1. gas-phase reaction Zr(NCO)(NMe2)3 → Zr(NMe2)3 + NCO: a collision-limit estimate on PBE0-D3(BJ) (remark: not checked against measurements) log10 of the upper limit to the high-pressure-limit rate constant (s⁻¹) at 200 °C -38.6, log10 of the upper limit to the high-pressure-limit rate constant (s⁻¹) at 300 °C -28.6, log10 of the upper limit to the high-pressure-limit rate constant (s⁻¹) at 400 °C -21.6
2. Al substituting for Ti at the (113) twin boundary in C54 TiSi2, one solute atom per 0.72 nm², with a the shortest axis and c the longest: RPBE (remark: not checked against measurements) E_seg,min (from a substitutional site in bulk TiSi2, negative if bound) -1.26 eV
3. hcp Hf, cell and coordinates from the r²SCAN meta-GGA: hybrid DFT (HSE06) resistivity–mean free path product for transport along a, constant-λ approximation 15.5 ×10⁻¹⁶ Ω m², resistivity–mean free path product for transport along c, constant-λ approximation 13.7 ×10⁻¹⁶ Ω m², product of bulk resistivity and electron mean free path ρ_0λ (constant λ, conductivity averaged over directions) 14.8 ×10⁻¹⁶ Ω m²
4. reaction YHCl2⁺(g) → YHCl(g) + Cl⁺(g): ωB97M-V//ωB97X-D3(BJ) (remark: not checked against measurements) 0 K dissociation energy 8.89 eV
5. monoclinic HfO2(-111) hydroxylated to 2.3 bridged and 2.3 terminal OH groups/nm², surface O atom (bonded to 3 Hf, and to Si of the adsorbate; 1.2 Å below the adsorbate-free surface's top heavy atom) beside intact adsorbed Si2H6, surface coverage 0.76 nm⁻²: r2SCAN on r2SCAN+rVV10 geometries atoms-in-molecules (AIM) charge on O in the ground state -1.51 e, Q_Bader of O (final state, incl. core-hole charge) -0.92 e
6. α-PbO2-type TiO2 with 1 Sc for Ti and 1 Sb for Ti in 8 formula units, lowest arrangement found, stress-free, space group C2: r2SCAN+rVV10 (remark: not checked against measurements; the α-PbO2-type cell's phonons weren't tested) length of the shortest cell axis 4.587 Å, intermediate lattice parameter 4.958 Å, longest unit-cell edge 5.552 Å, volume per f.u. 31.57 Å3, maximum displacement from an ideal lattice site 0.16 Å
7. AcBbA BcCaB → AcBbA CaAbC sliding pathway of bilayer α-In2Se3 with its four-coordinate sides face to face, +4% equibiaxial strain, bottom-up stacking notation, uppercase anions: DFT (LDA) (remark: not checked against measurements; a change to the β form may be easier than sliding) energy barrier for interlayer sliding 31.40 meV per unit cell, area-normalised energy barrier to interlayer sliding 2.114 meV/Å²
8. hafnium phosphide (Hf3P2) (space group Pnma), crystal structure from r²SCAN, cell edges b, c, a in order of increasing length: HSE06 + Boltzmann transport with a constant relaxation time (remark: the same calculation in r2SCAN missed its lab check on Hall coefficients for a constant mean free path) ordinary Hall effect (OHE) coefficient in a weak a-axis magnetic field at 295 K (negative for electrons) -10.3 ×10⁻¹⁰ m³/C, ordinary R_H at 295 K (H ∥ b, low-field limit, negative if electron-like) -33.0 ×10⁻¹⁰ m³/C, low-field ordinary Hall coefficient R_H at 295 K for B ∥ c -2.35 ×10⁻¹⁰ m³/C, orientation-averaged normal Hall coefficient at 295 K (low field, negative for n-type conduction) -15.2 ×10⁻¹⁰ m³/C
9. chlorine impurity at the asymmetric Σ9 CSL boundary on (111)/(-1-15), tilted about [1-10], in fcc Cu, replacing copper 0.6 Å from the grain-boundary plane, one solute atom for every 1.00 nm²: DFT (r2SCAN) (remark: this method missed its lab check) E_seg relative to a substitutional site in bulk Cu (negative if bound) -0.66 eV
10. Cr23C6-type Ni23B6: RPBE//rev-vdW-DF2 (remark: not checked against measurements) E_form -0.18 eV per atom
11. aqueous conversion of [ZnCl3(H2O)]⁻ (tetrahedral, singlet) to [ZnCl3]⁻ (trigonal planar, singlet), liquid water as the balancing species: PBE0-D3(BJ)/SMD//B3LYP-D4 with no outer waters (remark: not checked against measurements) change in standard Gibbs free energy at 25 °C 14.2 kJ/mol
12. sublimation Ga2(NEt2)2H4(s) → Ga2(NEt2)2H4(g), molecular solid, space group: P21/c, formula units per primitive cell: 2, packing: hypothetical, from the Al analog: rev-vdW-DF2 (remark: this method missed its lab check on differences between like compounds; this functional's sublimation energies depend on the pseudopotentials) vibrationless sublimation energy Δ_subE at 0 K 91.2 kJ/mol, ΔH_sub(298 K) estimated as ΔE_static − 2RT 86.2 kJ/mol, cohesive energy of the crystal relative to unrelaxed molecules 92.2 kJ/mol, ΔE_relax (isolated molecule, crystal geometry → optimized geometry) -1.0 kJ/mol